DFT results

Compound  Space group  System  Functional  Calculated bandgap [eV]
zirconium titanium nickel silicide Zr<sub>2</sub>TiNiSi<sub>4</sub>  Pm  uniaxially strained by -2% along [010]  PBE  0.00
thortveitite-type cadmium pyroarsenate  C2/m  (001) in-plane biaxial strain of -0.75%  LDA  1.69
MgCdGe2O6  R3  -  r2SCAN+D3(BJ)  2.90
In4PAsSb2  P3m1  -1.5% biaxial strain in the (0001) plane  r²SCAN  0.00
lithium strontium gallium phosphide LiSrGaP<sub>2</sub>  I-4m2  keeping the LiBaGaP<sub>2</sub> lattice  HSE06@PBE  1.50
ScAlO3 perovskite  Pnma  -0.75% biaxial strain in the (010) plane  LDA  4.72
SnBiSbTe<sub>4</sub>  -  isolated sheet, in-plane ε<sub>xx</sub> = ε<sub>yy</sub> = +2%  PBEsol  0.49
calcium strontium titanium oxide CaSrTi<sub>2</sub>O<sub>6</sub>  P4/mmm  -  revTPSS  1.99
Na4BrCl3  Pm-3m  +1.5% biaxial strain in the (001) plane  HSE06@PBE  6.03
magnesium cadmium zinc sulfide MgCdZn<sub>2</sub>S<sub>4</sub>  P3m1  uniaxially strained by -0.75% along [11-20]  r2SCAN+D3(BJ)  2.08
NaSb<sub>3</sub>O<sub>9</sub>  P6/mmm  (0001) in-plane biaxial strain of +1%  LDA  0.00
SnSi2O6  C222  -  HSE06  4.99